rock-salt AlP (Fm3̄m, #225) was studied in MACE-MPA-0 (machine-learned potential), where its elastic Debye temperature equals 545.0 K. In the lab, AlP (F-43m) shows a Debye temperature of 687 K (300 K).

Within GFN1-xTB (tight binding), ordered Ge₀.₇₅Sn₀.₂₅ (Cm, #8) is found to have an elastic Debye temperature of 261.1 K.